Calculated properties

Ag2In2Te3Se [C2, #5] by SevenNet-0 (machine-learned potential) → bulk modulus K 35 GPa
InAlPAs [R3m, #160], (0001)-plane biaxial strain: +2% by DFT (r2SCAN) → strain-induced change in total energy 9.171 meV/atom, ⟨σ∥⟩ (tension positive) 2.964 GPa
In3AlP3Sb [Cm, #8] by DFT (r2SCAN) → mean atomic volume 26.4 A^3/atom
Y2AgCu3 [P4mm, #99] by DFT (r2SCAN) → mean atomic volume 18.4 A^3/atom
LaIrZn [P-6m2, #187], +2.4% [1-100] uniaxial strain by rev-vdW-DF2 → mean atomic volume 22.2 A^3/atom
La2FeAlO6 [I4/m, #87], (001) in-plane biaxial strain of +3%, no out-of-plane cell relaxation by HISS (remark: not the ground state) → calculated VBM–CBM gap 4.52 eV
Pb3SnO6 [R-3], at 3 GPa by hybrid DFT (HSE06) → volume change -2.356 %
Sn2ZrSe6 [R-3, #148], (0001)-plane biaxial strain: -2.4% by rVV10 → lowest Γ-point phonon frequency excluding acoustic modes (imaginary reported as negative) -41.14 cm⁻¹
RbFeSe2 [C2/c, #15], (010)-plane biaxial strain: +0.8% by hybrid DFT (HSE06) → maximum first-shell bond length around iron 2.389 Å, relative change in the (010) interplanar spacing -0.516 %
Ta2NbMo5 [C2/m, #12] by DFT-PBEsol → lowest Γ-point phonon frequency excluding acoustic modes (imaginary reported as negative) 137.0 cm⁻¹, λ 0.268, electron mean free path λ (300 K) 17.14 nm
ordered ScTe0.5Se0.5 [P-6m2, #187] by DFT-PBEsol → ρ × λ (directional average) 20.16 10⁻¹⁶ Ω m², in-plane ρλ product 23.07 10⁻¹⁶ Ω m², out-of-plane (c-axis) ρλ product 16.10 10⁻¹⁶ Ω m², Poisson's ratio from the Hill-averaged bulk and shear moduli 0.261, longitudinal wave speed cL in a polycrystal 4.999 km s⁻¹, transverse sound velocity vt of the polycrystalline aggregate 2.843 km s⁻¹
Rb2SiF2Cl4 [C2/m, #12] by DFT-PBEsol → static dielectric constant 6.0